Task: estimate the r2SCAN+rVV10 result for a gain peak (mostly the symmetric C-H stretch of CH2 bonded to C and Zn) in the infrared difference spectrum (after less before, reacting groups only, field normal to the surface, 20 cm-1 line width) of the step O-SiMe3* + ZnEt2 → O-ZnEt* + SiMe3Et (earlier: SiMe3(NMe2) binds at O-H and loses NMe2 as HNMe2) on α-cristobalite SiO2(101) with 4.9 single silanols per nm² (1.6 nm² cell) (remark: such values missed their lab check in r2SCAN+rVV10; the product may have lower forms).
Answer: harmonic wavenumber 2984 cm-1